Crystal; Symmetry; System; Theory; Remark; Magnetic moment of the rhodium atom in the minimum-energy configuration [μB]; ΔV_rel (ground state) [Å³]; d_min(Rh-Ti) in the lowest-energy configuration [Å]; d_min(Rh-Si) in the lowest-energy configuration [Å]
Ti5Si3; P63/mcm; Rh migration by the interstitial mechanism; r2SCAN meta-GGA; a structure wasn't relaxed in its final electronic state; 0; 16.2; 2.24; 2.90